With PBEsol, we obtain for copper dialuminide (CuAl2) (I4/mcm) (C16 crystal, stretched in the [110] direction, cell otherwise free to relax) (remark: past the first instability in r2SCAN) a true tensile stress σ at ε = 5% of 6.69 GPa, a true tensile stress σ at ε = 7.5% of 9.49 GPa, a true tensile stress σ at ε = 10% of 12.0 GPa, a true tensile stress σ at ε = 12.5% of 13.4 GPa, a true tensile stress σ at ε = 15% of 13.5 GPa and a true tensile stress σ at ε = 17.5% of 13.2 GPa.
Calculations on table salt (NaCl) (Fm-3m) (stretched along [110], otherwise unconstrained) with r2SCAN (remark: past the first instability in r2SCAN) yield a true tensile stress σ at ε = 22.5% of 5.37 GPa, a true tensile stress σ at ε = 25% of 5.59 GPa, a true tensile stress σ at ε = 25.6% of 5.63 GPa, a true tensile stress σ at ε = 26.2% of 5.66 GPa, a true tensile stress σ at ε = 27.5% of 5.70 GPa and a true tensile stress σ at ε = 28.1% of 5.72 GPa.
Calculations on an ordered alloy with cadmium at a site fraction x = 1/16 on the tungsten sublattice of wolfram (W) (Im-3m) (W15Cd cell in Pm-3m, no net charge, uniaxial-stress tension in [100], other stress components zero) with RPBE yield a true tensile stress σ at ε = 15% of 20.0 GPa, a true tensile stress σ at ε = 16.4% of 20.0 GPa, a true tensile stress σ at ε = 17.5% of 20.0 GPa, a true tensile stress σ at ε = 18.1% of 19.9 GPa, a true tensile stress σ at ε = 18.8% of 19.2 GPa and a true tensile stress σ at ε = 20% of 16.7 GPa.
With r2SCAN, we obtain for SiO2 (P42/mnm) (rutile-type structure, in tension along [100], other stresses relaxed) (remark: past the first instability in r2SCAN) a true tensile stress σ at ε = 12.5% of 32.0 GPa, a true tensile stress σ at ε = 15% of 34.5 GPa, a true tensile stress σ at ε = 17.5% of 35.7 GPa, a true tensile stress σ at ε = 20% of 36.0 GPa, a true tensile stress σ at ε = 22.5% of 35.3 GPa and a true tensile stress σ at ε = 25% of 34.3 GPa.
With PBEsol, we obtain for diplatinum silicide (Pt2Si) (I4/mmm) (stretched along [001], otherwise unconstrained) (remark: past the first instability in r2SCAN) a true tensile stress σ at ε = 17.5% of 23.4 GPa, a true tensile stress σ at ε = 20% of 25.8 GPa, a true tensile stress σ at ε = 22.5% of 28.0 GPa, a true tensile stress σ at ε = 25% of 30.0 GPa, a true tensile stress σ at ε = 27.5% of 31.5 GPa and a true tensile stress σ at ε = 30% of 32.5 GPa.
Calculations on rhenium (Re) (P63/mmc) (stretched along [2-1-10], otherwise unconstrained) with RPBE (remark: in r2SCAN the structure is unstable, or nearly so, even before it's strained; the structure may change to another form before the highest stress) yield a true tensile stress σ at ε = 17.5% of 18.0 GPa.
Calculations on an ordered alloy with silicon at a site fraction x = 1/8 on the nitrogen sublattice of aluminium nitride (AlN) (P63mc) (wurtzite phase, neutral Al8N7Si cell with P3m1 symmetry, under uniaxial tensile stress in the [0001] direction) with PBEsol (remark: may be of another magnetic state) yield a true tensile stress σ at ε = 10.9% of 24.8 GPa.
With PBEsol, we obtain for SiC (F-43m) (in tension along [210], other stresses relaxed) a true tensile stress σ at ε = 15% of 47.3 GPa, a true tensile stress σ at ε = 17.5% of 51.2 GPa, a true tensile stress σ at ε = 20% of 54.2 GPa, a true tensile stress σ at ε = 22.5% of 55.6 GPa, a true tensile stress σ at ε = 25% of 56.8 GPa and a true tensile stress σ at ε = 27.5% of 57.4 GPa.
With RPBE, we obtain for an ordered alloy with Cu on 1 of 8 Ti sites in TiN (Fm-3m) (neutral Ti7CuN8 cell of symmetry R3m, in tension along [100], other stresses relaxed) (remark: the cell distorts with no load, and only one orientation of that was followed) a true tensile stress σ at ε = 1% of 2.84 GPa, a true tensile stress σ at ε = 2.5% of 6.79 GPa, a true tensile stress σ at ε = 5% of 12.1 GPa, a true tensile stress σ at ε = 6.2% of 13.7 GPa, a true tensile stress σ at ε = 7.5% of 14.7 GPa and a true tensile stress σ at ε = 8.2% of 14.8 GPa.
With PBEsol, we obtain for an ordered alloy with scandium at a site fraction x = 1/16 on the copper sublattice of copper (Cu) (Fm-3m) (Cu15Sc (neutral, Im-3m), loaded in tension along [110] with the transverse and shear stresses relaxed) a true tensile stress σ at ε = 1% of 1.25 GPa, a true tensile stress σ at ε = 2.5% of 2.70 GPa, a true tensile stress σ at ε = 5% of 4.09 GPa, a true tensile stress σ at ε = 6.2% of 4.29 GPa and a true tensile stress σ at ε = 7.5% of 4.16 GPa.
With RPBE, we obtain for MoP (P-6m2) (WC-type structure, in tension along [0001], other stresses relaxed) (remark: past the first instability in r2SCAN) a true tensile stress σ at ε = 17.5% of 32.9 GPa, a true tensile stress σ at ε = 20% of 35.1 GPa, a true tensile stress σ at ε = 22.5% of 37.1 GPa, a true tensile stress σ at ε = 25% of 39.6 GPa, a true tensile stress σ at ε = 27.5% of 41.6 GPa and a true tensile stress σ at ε = 30% of 43.7 GPa.
With PBEsol, we obtain for an ordered alloy with yttrium at a site fraction x = 1/16 on the molybdenum sublattice of molybdenum (Mo) (Im-3m) (Mo15Y cell in Pm-3m, no net charge, uniaxial-stress tension in [100], other stress components zero) a true tensile stress σ at ε = 15% of 24.0 GPa.
With r2SCAN, we obtain for cadmium(II) telluride (CdTe) (F-43m) (stretched along [210], otherwise unconstrained) a true tensile stress σ at ε = 1% of 0.32 GPa, a true tensile stress σ at ε = 2.5% of 0.81 GPa, a true tensile stress σ at ε = 5% of 1.66 GPa, a true tensile stress σ at ε = 7.5% of 2.48 GPa, a true tensile stress σ at ε = 10% of 3.27 GPa and a true tensile stress σ at ε = 12.5% of 3.98 GPa.
With r2SCAN, we obtain for NiAl (Pm-3m) (under a constant hydrostatic pressure of 8 GPa, in tension along [100], other stresses relaxed, stress and strain counted from the hydrostatic state) (remark: past the first instability in r2SCAN) a true tensile stress σ at ε = 37.5% of 34.4 GPa.
Calculations on aluminium arsenide (AlAs) (F-43m) (stretched along [100] with all other stress components relaxed to a constant 2 GPa hydrostatic tension, stress and strain in excess of their hydrostatic values) with RPBE yield a true tensile stress σ at ε = 15% of 11.6 GPa, a true tensile stress σ at ε = 17.5% of 13.4 GPa, a true tensile stress σ at ε = 20% of 14.9 GPa, a true tensile stress σ at ε = 22.5% of 16.3 GPa, a true tensile stress σ at ε = 25% of 17.3 GPa and a true tensile stress σ at ε = 27.5% of 18.1 GPa.
Calculations on cobalt metal (Co) (P63/mmc) (strained along the (10-10) plane normal, no lateral cell relaxation) with RPBE yield a true tensile stress σ at ε = 1.2% of 3.73 GPa, a true tensile stress σ at ε = 3% of 8.69 GPa, a true tensile stress σ at ε = 6% of 15.5 GPa, a true tensile stress σ at ε = 9% of 20.5 GPa and a true tensile stress σ at ε = 12% of 24.0 GPa.